According to r2SCAN+rVV10, GdO (gadolinium monoxide) (No. 156) (remark: the magnetic order is undecided) has a highest magnetic moment on any atom of 7.60 μ_B, a spontaneous magnetization of 0.92 T, an abs(P(E_F)) of 15 % and an E(lowest non-FM order) − E(FM) of -3 meV per magnetic atom.